| Formula | Symmetry | Theory | Result |
|---|---|---|---|
| (118)-oriented V2Mo3H surface | #119 | GGA-PBEsol | surface energy 3.1 J/m² |
| monoclinic CuO | #15 | Boltzmann equation in r2SCAN+U | share of the lattice thermal conductivity that is tunnelling between modes at 300 K by the Boltzmann equation in r2SCAN+U 0.39 %; mean width of the phonons, as a share of their frequency, in r2SCAN+U at 300 K 0.9 % |
| Ni3GaO7 | P-1 | r²SCAN | bulk modulus 127 GPa |
| YZr2N3 | #139 | isotropic Eliashberg theory in PBEsol | superconducting temperature by isotropic Eliashberg theory 5.0 K |
| InAl2Sb3 | #38 | HSE | calculated band gap 1.4 eV |
| ZnAl2SiN4 | #26 | r²SCAN | formation energy -1.3 eV per atom |
| YSiBrF4 | #11 | r2SCAN with independent particles and HSE06's gap, where absorption reaches 1 per μm | photon energy at which absorption reaches 1 per μm 3.05 eV |
| KAsSeS | #9 | r2SCAN+rVV10 | volume 29 Å³ per atom |